DFT results

| Formula | Space group | Case | lab value | Theory | Remark | Result |
|---|---|---|---|---|---|---|
| Rh₂ZnAl | Fm-3m | uniaxially strained by +2% along [001], zero transverse strain | - | DFT-LDA | without LO-TO splitting | top zone-centre optical mode 314 cm⁻¹ |
| Mn2CSb | P63/mmc | - | - | SevenNet-0 (machine-learned potential) | doubtful: it relaxed to a cell whose proportions differ from the given one's by over 8% | Hill-averaged shear modulus G_H 25.26 GPa; Young's modulus E in the Hill approximation 71.38 GPa; C11 214.0 GPa; C12 152.0 GPa; C13 87.11 GPa; C33 176.3 GPa |
| AsP | P-3m1 | at 2 GPa | - | HSE06+D3(BJ) | - | minimum optical phonon frequency ω_min at the Γ point (imaginary modes negative) 68.57 cm⁻¹ |
| LaSc₂Ga₃ | P4/mmm | +1.6% biaxial strain in (001), no Poisson relaxation | - | r²SCAN+D3(BJ)-ATM | - | electronic DOS in a window of about ±0.2 eV centered on the Fermi energy 0.465 states/eV per atom; strain energy 5.322 meV atom⁻¹; average in-plane stress (tensile positive) 2.457 GPa |
| Zn₂Be₃Te₅ | I-4m2 | - | - | DFT (PBEsol) | - | minimum optical phonon frequency ω_min at the Γ point (imaginary modes negative) 47.51 cm⁻¹ |
| SnGe3S2Se2 | R3m | - | - | DFT (PBEsol) | without LO-TO splitting | top zone-centre optical mode 249 cm⁻¹ |
| HgZn₃TeSe₃ | Pm | - | - | r2SCAN meta-GGA | - | atomic volume 25.7 Å³/atom |
| chalcopyrite ZnSnAs₂ | - | - | a = 5.852 Å, density 5.533 g/cm³ (chalcopyrite, 298 K, X-ray) | HSE06 hybrid DFT | - | a 5.885 Å; cell parameter along the c axis 11.79 Å; calculated density 5.433 g/cc; average nearest-neighbor distance 2.518 Å; mean bond length at the Zn site for 4-fold coordination 2.485 Å |
| Fe3CoNi2 | P4/mmm | - | - | DFT (PBEsol) | - | C13 166.5 GPa; C33 297.4 GPa; C44 132.3 GPa; largest on-site spin moment 2.624 Bohr magnetons; Poisson's ratio from the Hill-averaged bulk and shear moduli 0.304; longitudinal wave velocity of the polycrystalline aggregate 5.926 km s⁻¹ |
| SrMg₅ | P6/mmm | - | - | HSE06 hybrid DFT | - | heat of formation -0.05 eV per atom |
| Sc₃O | P6₃22 | - | - | SevenNet-0 (machine-learned potential) | without LO-TO splitting | top zone-centre optical mode 265 cm⁻¹ |
| LiNCO | Cmcm | - | - | DFT (PBEsol) | doubtful: two programs disagree under PBEsol | ε_s 12.9 |
| Zr4GaGeC2 | P-6m2 | on the lattice of Zr4GaSnC2 | - | HSE06 hybrid DFT | - | electronic DOS in a window of about ±0.2 eV centered on the Fermi energy 0.291 states/eV per atom |
| Ba₂Mg₂SeS₃ | Pmm2 | - | - | DFT-LDA | - | atomic volume 24.8 Å³/atom |
| BeZn3Se4 | Pm | +0.8% biaxial strain in the (010) plane | - | DFT (PBEsol) | - | computed band gap 1.64 eV |
| ceria (CeO₂) | - | ε_biax = +1.5% in the (111) plane | - | PET-OMat-S+D3(BJ) (machine-learned potential) | - | strain energy 4.055 meV atom⁻¹; average in-plane stress (tensile positive) 3.148 GPa |